Simulation summary

Calculations on jarlite-type Na2Sr7Al6F34 with r2SCAN yield a mean Bader basin volume (Na) of 7.9 Å³, a mean Bader basin volume (Sr) of 16.4 Å³, a mean Bader basin volume (Al) of 3.0 Å³ and a mean Bader basin volume (F) of 13.7 Å³. Calculations on Nb4SiB (space group P4/mcc) with r2SCAN yield a bulk modulus of 213 GPa.